With r²SCAN, we obtain for ordered Zr0.8Ti0.2Rh [P4/mmm, #123] a permittivity at 633 nm (ε1) of -1.6 and a permittivity at 633 nm (ε2) of 15.
With r²SCAN, we obtain for NpZn3P3 [P63/mmc] a permittivity at 633 nm (ε1) of 12 and a permittivity at 633 nm (ε2) of 4.2.
With r2SCAN+rVV10, we obtain for Sn2CuSrSe4 [Cmcm, #63] a permittivity at 633 nm (ε1) of 12 and a permittivity at 633 nm (ε2) of 3.5.
Calculations on Chevrel-phase Mo6SmS8 with r²SCAN yield a permittivity at 633 nm (ε1) of 20 and a permittivity at 633 nm (ε2) of 13.
With r²SCAN, we obtain for ZnZr4GeC2 [P-6m2, #187] a permittivity at 633 nm (ε1) of -0.01 and a permittivity at 633 nm (ε2) of 18.
With r²SCAN, we obtain for In2ZnAu7Sb2 [I4/mmm, #139] a permittivity at 633 nm (ε1) of -22 and a permittivity at 633 nm (ε2) of 18.
With r²SCAN, we obtain for Bi2Zr5 [C2/c, #15] a permittivity at 633 nm (ε1) of 3.9 and a permittivity at 633 nm (ε2) of 22.
Calculations on Pt2YGeSi [P4/nmm, #129] with r²SCAN yield a permittivity at 633 nm (ε1) of -4.8 and a permittivity at 633 nm (ε2) of 14.
With r²SCAN, we obtain for Co19Nd5B6 [P6/mmm, #191] a permittivity at 633 nm (ε1) of -2.6 and a permittivity at 633 nm (ε2) of 24.
With r²SCAN, we obtain for Sc5Co4Rh [P4/mmm] a permittivity at 633 nm (ε1) of 3.2 and a permittivity at 633 nm (ε2) of 16.
Calculations on LaRhGa4Ge2 [P4/mmm] with r²SCAN yield a permittivity at 633 nm (ε1) of -1.4 and a permittivity at 633 nm (ε2) of 25.
With r²SCAN, we obtain for BaAlSn [P63/mmc] a permittivity at 633 nm (ε1) of 10 and a permittivity at 633 nm (ε2) of 18.
With r²SCAN, we obtain for LaNi2Zn [Pmmn] a permittivity at 633 nm (ε1) of -2.4 and a permittivity at 633 nm (ε2) of 20.
With r²SCAN, we obtain for Mn3NbB2 [P6/mmm, #191] a permittivity at 633 nm (ε1) of -0.92 and a permittivity at 633 nm (ε2) of 24.
Calculations on Sn2Rh8Ti [Immm, #71] with r²SCAN yield a permittivity at 633 nm (ε1) of -10 and a permittivity at 633 nm (ε2) of 33.
With r2SCAN+rVV10, we obtain for SiSe2F5 [C2/m, #12] a permittivity at 633 nm (ε1) of 3.5 and a permittivity at 633 nm (ε2) of 0.04.
With r2SCAN+rVV10, we obtain for BiBa2Sb2 [P4/mbm, #127] a permittivity at 633 nm (ε1) of 4.1 and a permittivity at 633 nm (ε2) of 15.
Calculations on Zr2MgYN [P4/mmm, #123] with r²SCAN yield a permittivity at 633 nm (ε1) of 2.5 and a permittivity at 633 nm (ε2) of 15.
Calculations on IrCo2Si [F-43m, #216] with r²SCAN yield a permittivity at 633 nm (ε1) of 14 and a permittivity at 633 nm (ε2) of 16.
Calculations on Sr2Rh5Zn12 [R-3m] with r²SCAN yield a permittivity at 633 nm (ε1) of -3.7 and a permittivity at 633 nm (ε2) of 16.
Calculations on GaCuIrMg [F-43m, #216] with r²SCAN yield a permittivity at 633 nm (ε1) of -8.4 and a permittivity at 633 nm (ε2) of 8.9.
With r²SCAN, we obtain for In2Pd2NiMg5 [P4/mbm, #127] a permittivity at 633 nm (ε1) of -20 and a permittivity at 633 nm (ε2) of 18.
With r²SCAN, we obtain for AuMo4Ta5 [P4/mmm, #123] a permittivity at 633 nm (ε1) of -2.7 and a permittivity at 633 nm (ε2) of 24.
With r²SCAN, we obtain for In3ScY2 [P4/mmm, #123] a permittivity at 633 nm (ε1) of -3.5 and a permittivity at 633 nm (ε2) of 23.
Calculations on B6C [R-3m] with r²SCAN yield a permittivity at 633 nm (ε1) of 9.9 and a permittivity at 633 nm (ε2) of 5.4.
With r²SCAN, we obtain for Sc3Ru2Ge3 [Cmcm] a permittivity at 633 nm (ε1) of 5.2 and a permittivity at 633 nm (ε2) of 14.
Calculations on CuPtLa2 [Amm2, #38] with r²SCAN yield a permittivity at 633 nm (ε1) of -2.4 and a permittivity at 633 nm (ε2) of 11.
With r²SCAN, we obtain for Sc3P2S [Immm] a permittivity at 633 nm (ε1) of 7.4 and a permittivity at 633 nm (ε2) of 6.8.
With r²SCAN, we obtain for WNi2Si3 [Pmc21] a permittivity at 633 nm (ε1) of 9.7 and a permittivity at 633 nm (ε2) of 17.
With r²SCAN, we obtain for GaRu2Ge [P4/mmm, #123] a permittivity at 633 nm (ε1) of 7.1 and a permittivity at 633 nm (ε2) of 8.0.
Calculations on Ni6MgSi4 [P-6m2, #187] with r²SCAN yield a permittivity at 633 nm (ε1) of 3.8 and a permittivity at 633 nm (ε2) of 16.
Calculations on Pd2FeTi [P4/mmm, #123] with r²SCAN yield a permittivity at 633 nm (ε1) of 5.7 and a permittivity at 633 nm (ε2) of 34.